Simulation summary

compound, space group, functional, a [Å], unit cell dimension c [Å]
La2PtSe, R-3m, r2SCAN, 4.216, 22.34